Computed values

Pt3Pd2Ge2Si3 [Cmmm] | AM05 (remark: doubtful: it includes the strain energy of another functional's geometry) | formation energy per atom -0.31 eV atom⁻¹
SnGeN2 [I-42d], at 9 GPa | PET-OMat-S (machine-learned potential) | mean atomic volume 13.6 Å^3/atom